formula	space group	case	theory	result
NbRe	Cmmm	(131) surface	DFT (PBEsol)	surface energy σ 3.14 J/m^2
PtGe2 (platinum germanide)	Fm-3m, no. 225	(111) surface	r2SCAN meta-GGA	work function Φ 4.41 eV
W3Mo4 intermetallic	I4/mmm, no. 139	-	r2SCAN meta-GGA	average volume per atom 15.8 A^3/atom
(101) perovskite CaMoO3 surface	-	-	DFT (PBEsol)	surface energy σ 1.29 J/m^2